Simulation summary

zircon-type ZrSiO4, substitutional Na impurity at the Si site, site fraction 1/6 by DFT (LDA) (remark: doubtful: it includes the strain energy of another functional's geometry) → substitution energy 11.7 eV